With r2SCAN (four layers), we obtain for O* on strained W(110) (ε = +2%) an energy of adsorption of oxygen at 1/4 ML surface coverage of -4.44 eV, an E$_{ads}$(O) from 1/4 to 1/2 ML of -4.40 eV, an energy of adsorption of additional oxygen from 1/2 up to 1 monolayer coverage of -3.86 eV and an O–surface stretching frequency at 1/4 ML of 496 cm^-1.